Computed values

Compound & Case & Method & Remark & Initial-state O 1s binding-energy shift (relative to its element's mean in the defect-free film) [eV] & Initial-state O 1s binding-energy shift (relative to the same atom without the defect) [eV] \\
\hline
InGaZnO$_4$ with an amorphous structure & O atom (bonded to 1 In and 3 Zn; 3.10 Å from the defect) at an O vacancy (charge 0; the missing O was bonded to 1 Ga and 3 Zn; nearest metals Zn at 1.7 Å, Zn at 1.8 Å, Ga at 1.8 Å, Zn at 2.6 Å and In at 3.4 Å) & r2SCAN & not checked against measurements; a learned potential made the glass; with the core hole its sign may differ & 0.20 & 0.11 \\